DFT results

At the r²SCAN+rVV10 level, (PH2F2)(BF4) [P1, #1] shows a shear modulus of 6 GPa and a Young's modulus of elasticity of 16 GPa.
According to G0W0@PBEsol, Sb2O3F3 [R32, #155] (start: PBEsol) has a Fermi-level renormalisation factor Z from one-shot GW on PBEsol of 0.55, a G0W0 band narrowing at the Fermi level (PBEsol starting point) of -11 % and an occupied bandwidth from G₀W₀ on top of PBEsol of 1.53 eV.
According to DFT-r2SCAN, V2FeNiGe2 [P-4m2, #115] has a shear modulus of 92 GPa and a Young's modulus of elasticity of 237 GPa.
According to PBEsol with the coupling to phonons, PdPb3Bi2 [P4/nmm, #129] has an electronic specific heat coefficient γ of 13.28 mJ/(mol K²).